{"compound": "Ca3Mg3In8", "space_group": "Immm", "method": "r2SCAN", "L*": 86, "CIE a*": -1, "CIELAB b*": -1, "CIELAB chroma C*": 2}
{"compound": "MgAg3Au2", "space_group": "Cmmm", "method": "r2SCAN", "L*": 92, "CIE a*": 3, "CIELAB b*": 8, "CIELAB chroma C*": 8}
{"compound": "Sr2LaMg2In2", "space_group": "R-3m, no. 166", "method": "r2SCAN", "L*": 79, "CIE a*": 0.00, "CIELAB b*": 4, "CIELAB chroma C*": 4}
{"compound": "SrMo6Te8", "space_group": "R-3", "method": "r2SCAN+rVV10", "L*": 71, "CIE a*": 0.00, "CIELAB b*": -2, "CIELAB chroma C*": 2}
{"compound": "Ti3VC2Sb2", "space_group": "P3m1, no. 156", "method": "r2SCAN", "L*": 76, "CIE a*": 2, "CIELAB b*": 12, "CIELAB chroma C*": 13}
{"compound": "Mg3Ni8Sn", "space_group": "R3m, no. 160", "method": "r2SCAN", "L*": 84, "CIE a*": -3, "CIELAB b*": 12, "CIELAB chroma C*": 13}
{"compound": "ScNi2P2", "space_group": "I4/mmm, no. 139", "method": "r2SCAN", "L*": 75, "CIE a*": -1, "CIELAB b*": 1, "CIELAB chroma C*": 2}
{"compound": "Ti3V2P3", "space_group": "P63/mcm", "method": "r2SCAN", "L*": 80, "CIE a*": 0.00, "CIELAB b*": 5, "CIELAB chroma C*": 5}
{"compound": "BaPd3Zn2", "space_group": "P6/mmm, no. 191", "method": "r2SCAN", "L*": 77, "CIE a*": 1, "CIELAB b*": -2, "CIELAB chroma C*": 3}
{"compound": "ScCoBN", "space_group": "P4/nmm, no. 129", "method": "r2SCAN", "L*": 71, "CIE a*": 2, "CIELAB b*": 0.00, "CIELAB chroma C*": 2}
{"compound": "LaY5Au6", "space_group": "Cmmm", "method": "r2SCAN", "L*": 72, "CIE a*": 5, "CIELAB b*": 2, "CIELAB chroma C*": 6}
{"compound": "YbAgSb", "space_group": "Pnma, no. 62", "method": "r2SCAN", "L*": 72, "CIE a*": -1, "CIELAB b*": -5, "CIELAB chroma C*": 6}
{"compound": "MgCrAu6", "space_group": "P4/mmm", "method": "r2SCAN", "L*": 84, "CIE a*": 4, "CIELAB b*": 10, "CIELAB chroma C*": 10}
{"compound": "Sc4Rh5Zn", "space_group": "P4/mmm, no. 123", "method": "r2SCAN", "L*": 73, "CIE a*": 4, "CIELAB b*": 13, "CIELAB chroma C*": 14}
{"compound": "MgPt", "space_group": "P4/mmm, no. 123", "method": "r2SCAN", "L*": 86, "CIE a*": 1, "CIELAB b*": 4, "CIELAB chroma C*": 4}
{"compound": "La3Pt2Al9", "space_group": "Immm, no. 71", "method": "r2SCAN", "L*": 80, "CIE a*": 1, "CIELAB b*": 3, "CIELAB chroma C*": 3}